First-principles data

reaction H2* + Cl* → HCl* + H* on Ni-terminated δ-Ni2Si(100) (axes b < a < c) precovered with 5.7 Cl per nm², 1.05 nm² cell; harmonic transition-state theory on r²SCAN+rVV10//rev-vdW-DF2 (remark: the same calculation in rev-vdW-DF2 missed its lab check on clean surfaces' barriers; an adsorbed state may be short-lived); log10 of the reverse reaction rate per site in s⁻¹ at unit coverages and 300 °C: 7.9